N12 run on Pt3Cu(10-10) surface [R-3m], 3.9 Å film finished: DOS within ~0.2 eV of EF = 1.332 states/eV per atom
PBEsol run on FePd5, (010)-oriented slab, about 11 Å thick, with Pt for the outermost Pd finished: computed energy gap = 0.00 eV